Computed values

We ran ωB97X-D3(BJ) on the reactant complex of the gas-phase ligand exchange Co(acac)2 + BCl3 → Co(acac)Cl + BCl2OC(CH3)(CHC(CH3)(O)) (quartet; acac: acetylacetonate) and found that its Co-O distance (bond that the reaction breaks) is 1.96 Å, its Co-O Mayer bond order (bond that the reaction breaks) is 0.92, its B-Cl distance (bond that the reaction breaks) is 1.75 Å, its B-Cl Mayer bond order (bond that the reaction breaks) is 1.27, its Co-Cl distance (bond that the reaction forms) is 3.20 Å and its Co-Cl Mayer bond order (bond that the reaction forms) is 0.06.